formula	space group	method	result
Ir3ThB2	P6/mmm, #191	DFT (r2SCAN)	width of the hyperbolic energy window 0.36 eV; CIELAB chroma 7; CIE L* 79; color coordinate a* -1; colour coordinate b* 7; minimum principal-axis plasma energy ħω_p,min 2.95 eV
ThCu2Si2	I4/mmm	DFT (r2SCAN)	width of the hyperbolic energy window 0.00 eV; CIELAB chroma 2; CIE L* 77; color coordinate a* -1; colour coordinate b* -2; minimum principal-axis plasma energy ħω_p,min 3.16 eV
Ga3AuMg2	R-3m, #166	DFT (r2SCAN)	width of the hyperbolic energy window 0.00 eV; CIELAB chroma 0.00; CIE L* 91; color coordinate a* 0.00; colour coordinate b* 0.00; minimum principal-axis plasma energy ħω_p,min 7.80 eV
AlZn4Sr	Cmmm, #65	DFT (r2SCAN)	width of the hyperbolic energy window 0.00 eV; CIELAB chroma 3; CIE L* 86; color coordinate a* -2; colour coordinate b* -3; minimum principal-axis plasma energy ħω_p,min 5.51 eV
Hg4MgCa3	Im-3m, #229	DFT (r2SCAN)	width of the hyperbolic energy window 0.00 eV; CIELAB chroma 3; CIE L* 88; color coordinate a* -1; colour coordinate b* 3; minimum principal-axis plasma energy ħω_p,min 6.60 eV
ThYSbTe	P4/mmm, #123	DFT (r2SCAN)	width of the hyperbolic energy window 0.00 eV; CIELAB chroma 7; CIE L* 55; color coordinate a* 3; colour coordinate b* -7; minimum principal-axis plasma energy ħω_p,min 4.85 eV
platinum dibismuthide	Fm-3m, #225	r2SCAN+rVV10	width of the hyperbolic energy window 0.00 eV; CIELAB chroma 3; CIE L* 75; color coordinate a* -2; colour coordinate b* -2; minimum principal-axis plasma energy ħω_p,min 5.90 eV
Mg4BaSi2	P42/mnm, #136	r2SCAN+rVV10	width of the hyperbolic energy window 0.00 eV; CIELAB chroma 3; CIE L* 79; color coordinate a* -2; colour coordinate b* 2; minimum principal-axis plasma energy ħω_p,min 2.77 eV
rhodium diantimonide	Pa-3, #205	DFT (r2SCAN)	width of the hyperbolic energy window 0.00 eV; minimum principal-axis plasma energy ħω_p,min 3.32 eV; reflectance contrast between polarisations at 633 nm 0 points; mean imaginary relative permittivity ε″ due to interband transitions in the 800–2500 nm range 31.4
PbNbSe2	P-6m2	DFT (r2SCAN)	width of the hyperbolic energy window 0.46 eV; CIELAB chroma 3; CIE L* 70; color coordinate a* 0.00; colour coordinate b* -3; minimum principal-axis plasma energy ħω_p,min 2.32 eV
NiZr3O	Cmcm, #63	DFT (r2SCAN)	width of the hyperbolic energy window 0.00 eV; CIELAB chroma 6; CIE L* 78; color coordinate a* 2; colour coordinate b* 5; minimum principal-axis plasma energy ħω_p,min 2.92 eV
LuRu3C	Pm-3m	DFT (r2SCAN)	width of the hyperbolic energy window 0.00 eV; CIELAB chroma 6; CIE L* 75; color coordinate a* -1; colour coordinate b* -6; minimum principal-axis plasma energy ħω_p,min 4.49 eV